DFT results

ordered Hf0.25Zr0.75SeH2 (#160) | AM05 | formation energy: -0.82 eV per atom
KCuSiC (P4mm) | rVV10 (remark: doubtful: it includes the strain energy of another functional's geometry) | excess enthalpy over a mechanical mixture of P4/mmm KCuC2 and P4/mmm KCuSi2: 208.0 meV per atom